{"compound": "amorphous Ga-Zn oxide (Ga:Zn = 1:5)", "system": "Zn atom (neighbours O at 1.95 and 2.00 Å; H at 1.64 Å; nearest metal Ga at 3.08 Å; 1.64 Å from the defect) at an O vacancy holding one H (charge 0; as H on metal; the missing O was bonded to 4 Zn; nearest metals Zn at 1.9 Å, Zn at 2.0 Å, Zn at 2.1 Å, Zn at 2.4 Å and Zn at 3.6 Å)", "method": "r²SCAN", "remark": "a learned potential made the glass; this form is never the stable one in HSE06", "s-projected atomic spin population (PAW sphere) [electrons]": -0.003, "p-electron spin moment of the atom within its PAW sphere [electrons]": 0.006, "d-projected spin population within the atomic PAW sphere [electrons]": 0.007}
{"compound": "amorphous Ga-Zn-O with Ga:Zn = 2:1", "system": "Ga atom (neighbours O at 1.81, 1.83, 1.84 and 1.89 Å; nearest metal Ga at 3.01 Å; 4.98 Å from the defect) at an O vacancy holding one H (charge 0; as H on metal; the missing O was bonded to 2 Ga and 1 Zn; nearest metals Ga at 1.7 Å, Ga at 1.9 Å, Zn at 2.0 Å, Zn at 3.1 Å and Ga at 3.3 Å)", "method": "HSE06 on r²SCAN geometries", "remark": "a learned potential made the glass; it may ionize in a larger cell; this form is never the stable one in HSE06", "s-projected atomic spin population (PAW sphere) [electrons]": 0.008, "p-electron spin moment of the atom within its PAW sphere [electrons]": 0.005, "d-projected spin population within the atomic PAW sphere [electrons]": 0.001}
{"compound": "amorphous In-Zn oxide (In:Zn = 1:3)", "system": "O atom (neighbours Zn at 1.88 Å (which has 3 O), Zn at 1.92 Å (4 O), Zn at 1.98 Å (4 O); 3.53 Å from the defect) at an O vacancy holding one H (charge 0; as H on metal; the missing O was bonded to 1 In and 3 Zn; nearest metals Zn at 1.6 Å, In at 2.1 Å, Zn at 2.1 Å, Zn at 2.1 Å and Zn at 3.1 Å)", "method": "LAK on r²SCAN geometries", "remark": "a learned potential made the glass; it may ionize in a larger cell; this form is never the stable one in HSE06", "s-projected atomic spin population (PAW sphere) [electrons]": 0.004, "p-electron spin moment of the atom within its PAW sphere [electrons]": 0.048}
{"compound": "amorphous 1:1:4 indium-gallium-zinc oxide", "system": "Zn atom (neighbours O at 2.05, 2.09, 2.09 and 2.21 Å; H at 1.89 Å; nearest metal Ga at 2.90 Å; 1.7 Å from the defect) at an O vacancy holding one H (charge 0; as H on metal; the missing O was bonded to 1 Ga and 2 Zn; nearest metals Zn at 1.7 Å, Ga at 1.8 Å, Zn at 2.1 Å, Zn at 3.1 Å and Zn at 3.2 Å)", "method": "LAK on r²SCAN geometries", "remark": "a learned potential made the glass; it may ionize in a larger cell; this form is never the stable one in HSE06", "s-projected atomic spin population (PAW sphere) [electrons]": 0.004, "p-electron spin moment of the atom within its PAW sphere [electrons]": 0.011, "d-projected spin population within the atomic PAW sphere [electrons]": 0.018}
{"compound": "amorphous In-Ga-Zn oxide (In:Ga:Zn = 1:3:6)", "system": "Ga atom (neighbours O at 1.85, 1.85 and 1.88 Å; nearest metal Zn at 2.69 Å; 1.83 Å from the defect) with the most spin in its sphere at an O vacancy holding one H (charge 0; as H on metal; the missing O was bonded to 1 Ga and 3 Zn; nearest metals Zn at 1.6 Å, Ga at 1.8 Å, Zn at 2.2 Å, Zn at 2.7 Å and Zn at 3.5 Å)", "method": "HSE06 on r²SCAN geometries", "remark": "a learned potential made the glass; this form is never the stable one in HSE06", "s-projected atomic spin population (PAW sphere) [electrons]": 0.081, "p-electron spin moment of the atom within its PAW sphere [electrons]": 0.100, "d-projected spin population within the atomic PAW sphere [electrons]": 0.015}
{"compound": "a-InGaZnO4 cooled at a rate of 270 × 10¹² K/s", "system": "In atom (neighbours O at 2.06, 2.12, 2.15 and 2.16 Å; nearest metal Zn at 2.82 Å; 2.1 Å from the defect) at an O vacancy with one H 3.0 Å away (charge 0; as H on metal; the missing O was bonded to 1 In, 1 Ga and 1 Zn; the metals nearest to the vacant site are Zn at 1.7 Å, In at 2.1 Å, Ga at 2.5 Å, Zn at 3.2 Å and Zn at 3.5 Å)", "method": "HSE06 on r²SCAN geometries", "remark": "a learned potential made the glass; this form is never the stable one in HSE06", "s-projected atomic spin population (PAW sphere) [electrons]": 0.044, "p-electron spin moment of the atom within its PAW sphere [electrons]": 0.046, "d-projected spin population within the atomic PAW sphere [electrons]": 0.024}
{"compound": "amorphous Ga-Zn-O with Ga:Zn = 1:2", "system": "Zn atom (neighbours O at 2.00, 2.00, 2.02, 2.13 and 2.23 Å; nearest metal Ga at 2.99 Å; 4.88 Å from the defect) at an O vacancy holding one H (charge 0; as H on metal; the missing O was bonded to 1 Ga and 2 Zn; nearest metals Zn at 1.7 Å, Ga at 1.9 Å, Zn at 2.3 Å, Zn at 3.2 Å and Zn at 3.4 Å)", "method": "r²SCAN", "remark": "a learned potential made the glass; it may ionize in a larger cell; this form is never the stable one in HSE06", "s-projected atomic spin population (PAW sphere) [electrons]": 0.004, "p-electron spin moment of the atom within its PAW sphere [electrons]": 0.003, "d-projected spin population within the atomic PAW sphere [electrons]": 0.002}
{"compound": "amorphous 4:2:3 indium-gallium-zinc oxide", "system": "O atom (neighbours Zn at 2.05 Å (which has 4 O), Zn at 2.10 Å (4 O), In at 2.13 Å (3 O), In at 2.16 Å (5 O); 3.5 Å from the defect) at an O vacancy holding one H (charge 0; as H on metal; the missing O was bonded to 3 In and 1 Zn; nearest metals In at 1.9 Å, In at 2.4 Å, Zn at 2.5 Å, In at 2.6 Å and Zn at 3.6 Å)", "method": "r²SCAN", "remark": "a learned potential made the glass; it may ionize in a larger cell; this form is never the stable one in HSE06", "s-projected atomic spin population (PAW sphere) [electrons]": 0.006, "p-electron spin moment of the atom within its PAW sphere [electrons]": 0.055}
{"compound": "amorphous Ga-Zn-O with Ga:Zn = 1:1", "system": "O atom (neighbours Ga at 1.86 Å (which has 4 O), Ga at 1.86 Å (3 O), Zn at 2.01 Å (4 O); 2.89 Å from the defect) at an O vacancy holding one H (charge 0; as H on metal; the missing O was bonded to 2 Ga and 1 Zn; nearest metals Ga at 1.8 Å, Ga at 1.8 Å, Ga at 3.5 Å, Zn at 3.6 Å and Zn at 3.6 Å)", "method": "LAK on r²SCAN geometries", "remark": "a learned potential made the glass; this form is never the stable one in HSE06", "s-projected atomic spin population (PAW sphere) [electrons]": 0.009, "p-electron spin moment of the atom within its PAW sphere [electrons]": 0.069}
{"compound": "amorphous 5:1:3 indium-gallium-zinc oxide", "system": "H atom (neighbours In at 1.85 Å (which has 4 O); nearest O at 2.59 and 2.70 Å) at an O vacancy with one H 2.3 Å away (charge 0; as H on metal; the missing O was bonded to 3 In and 1 Zn; the metals nearest to the vacant site are In at 1.9 Å, In at 2.0 Å, In at 2.7 Å, Zn at 2.7 Å and In at 3.4 Å)", "method": "LAK on r²SCAN geometries", "remark": "a learned potential made the glass; the structure isn't a minimum in HSE06; this form is never the stable one in HSE06", "s-projected atomic spin population (PAW sphere) [electrons]": 0.022}
{"compound": "amorphous 1:4:1 indium-gallium-zinc oxide", "system": "O atom (neighbours Ga at 1.84 Å (which has 4 O), Ga at 1.89 Å (4 O), Ga at 1.94 Å (4 O); 2.73 Å from the defect) at an O vacancy (charge +1; the missing O was bonded to 2 Ga and 1 Zn; nearest metals Ga at 1.7 Å, Zn at 1.7 Å, Ga at 2.9 Å, Ga at 3.1 Å and Ga at 3.3 Å)", "method": "LAK on r²SCAN geometries", "remark": "a learned potential made the glass; this form is never the stable one in HSE06", "s-projected atomic spin population (PAW sphere) [electrons]": 0.007, "p-electron spin moment of the atom within its PAW sphere [electrons]": 0.043}